Formula; Space group; Case; Theory; Theoretical E_g [eV]
GaAl6P6As; R3m; -; HLE16; 2.4
triclinic CdZnSi2SbP3; P1; under 6 GPa pressure; RS-DDH; 1.4